Simulation summary

Crystal; Space group; Theory; Remark; ΔH_mix relative to Y2FeZnC (P4/mmm) and Y2MnZnC (P4/mmm) [meV per atom]
tetragonal Y4MnFeZn2C2; I4/mmm; LDA; doubtful: it includes the strain energy of another functional's geometry; -5.494